First-principles data

We ran PBEsol ΔSCF on r2SCAN+rVV10 geometries on a surface Hf atom (bonded to 6 O, and to As of the adsorbate; 1.9 Å below the adsorbate-free surface's top heavy atom) beside intact adsorbed AsH3 on HfO2(-111) (monoclinic, hydroxylated, 2.3 terminal OH nm⁻² + 2.3 bridging OH nm⁻²) (adsorbed at a surface density of 0.76 × 10¹⁴ per cm²) (remark: its lab check passed, but had no case like this; less sure for a transition metal in a compound) and found that its Hf 4f7/2 chemical shift referenced to the substrate's own Hf 4f7/2 line is 0.10 eV.